DFT results

Formula, Case, Theory, Remark, Result
α-cristobalite SiO2(101) with 4.9 single silanols per nm², "etch step (*O)3Si(CH3) + HCl(g) → (*O)3SiCl + CH4(g) (HCl replacing CH3), 1.63 nm² cell", transition-state theory on HSE06-D3(BJ)//r²SCAN+rVV10 with a CCSD(T) cluster correction, r2SCAN+rVV10 missed its lab check on barriers, "log10 of the rate of crossing the barrier in s⁻¹ (from the gas at 1 Torr, per free site, 25 °C) -30.0; log10 of the rate of crossing the barrier in s⁻¹ (from the gas at 1 Torr, per free site, 250 °C) -15.9; log10 of the rate of crossing the barrier in s⁻¹ (from the gas at 1 Torr, per free site, 600 °C) -8.3; log10 of the rate constant of crossing the barrier in s⁻¹ (from the adsorbed state, 25 °C) -26.2; log10 of the rate constant of crossing the barrier in s⁻¹ (from the adsorbed state, 250 °C) -9.6; log10 of the rate constant of crossing the barrier in s⁻¹ (from the adsorbed state, 600 °C) -0.7"
Si(111):H with one H per top Si, "etch step (*Si)GeH(OH)2 + HF(g) → *SiH + GeHF(OH)2(g) (HF breaking the last Ge-Si back bond), 1.15 nm² cell", transition-state theory on HSE06-D3(BJ)//r²SCAN+rVV10, r2SCAN+rVV10 missed its lab check on barriers, "log10 of the rate of crossing the barrier in s⁻¹ (from the gas at 1 Torr, per free site, 25 °C) -23.0; log10 of the rate of crossing the barrier in s⁻¹ (from the gas at 1 Torr, per free site, 250 °C) -12.1; log10 of the rate of crossing the barrier in s⁻¹ (from the gas at 1 Torr, per free site, 600 °C) -6.2; log10 of the rate constant of crossing the barrier in s⁻¹ (from the adsorbed state, 25 °C) -20.4; log10 of the rate constant of crossing the barrier in s⁻¹ (from the adsorbed state, 250 °C) -6.2; log10 of the rate constant of crossing the barrier in s⁻¹ (from the adsorbed state, 600 °C) 1.4"
"Si0.5Ge0.5(100)-(2×1), with one H on each dimer atom", "etch step (*Ge)2SiF2 + HF(g) → (*Ge)SiF3 + *GeH (HF breaking the Si-Ge back bond; once the site has reacted with 1 HF), at a site where one Si atom starts bonded to F at 1.60, F at 1.60, Ge at 2.37, Ge at 2.37 Å, 1.22 nm² cell", transition-state theory on RPBE//r²SCAN+rVV10, r2SCAN+rVV10 missed its lab check on barriers; a lower path may exist; one random arrangement of the alloy, "log10 of the rate of crossing the barrier in s⁻¹ (from the gas at 1 Torr, per free site, 25 °C) -20.5; log10 of the rate of crossing the barrier in s⁻¹ (from the gas at 1 Torr, per free site, 250 °C) -10.5; log10 of the rate of crossing the barrier in s⁻¹ (from the gas at 1 Torr, per free site, 600 °C) -5.0"
H/Ge(111) at a coverage of one H on every top-layer Ge atom, "etch step (*Ge)GeF3 + HF(g) → *GeH + GeF4(g) (HF breaking the last Ge-Ge back bond; once the site has reacted with 2 HF), 1.25 nm² cell", transition-state theory on rev-vdW-DF2//r²SCAN+rVV10, r2SCAN+rVV10 missed its lab check on barriers; a barrierless path may exist; other bonds change too, "log10 of the rate of crossing the barrier in s⁻¹ (from the gas at 1 Torr, per free site, 25 °C) -22.4; log10 of the rate of crossing the barrier in s⁻¹ (from the gas at 1 Torr, per free site, 250 °C) -11.6; log10 of the rate of crossing the barrier in s⁻¹ (from the gas at 1 Torr, per free site, 600 °C) -5.8; log10 of the rate constant of crossing the barrier in s⁻¹ (from the adsorbed state, 25 °C) -18.6; log10 of the rate constant of crossing the barrier in s⁻¹ (from the adsorbed state, 250 °C) -5.6; log10 of the rate constant of crossing the barrier in s⁻¹ (from the adsorbed state, 600 °C) 1.4"
"NH2/NH-terminated β-Si3N4(0001) (6.0 and 6.0 nm⁻², respectively)", "reaction N-SiH3* + NH2 → N-SiH2* + NH3 (hydrogen abstraction by a radical; following N-H* + SiH3(NiPr2) → N-SiH3* + HNiPr2; the grafted Si is bonded to one NH of the surface), 1.50 nm² cell", transition-state theory on RPBE//r²SCAN+rVV10, not checked against measurements, "log10 of the rate of crossing the barrier in s⁻¹ (from the gas at 1 Torr, per free site, 100 °C) 2.4; log10 of the rate of crossing the barrier in s⁻¹ (from the gas at 1 Torr, per free site, 200 °C) 2.6; log10 of the rate of crossing the barrier in s⁻¹ (from the gas at 1 Torr, per free site, 300 °C) 2.7; log10 of the rate of crossing the barrier in s⁻¹ (from the gas at 1 Torr, per free site, 400 °C) 2.9"